| Crystal | Space group | Method | Density of states within about 0.4 eV of the Fermi level [states/eV per atom] |
|---|---|---|---|
| NbSnS₂Se₂ | P-3m1, No. 164 | r2SCAN+D3(BJ) | 0.301 |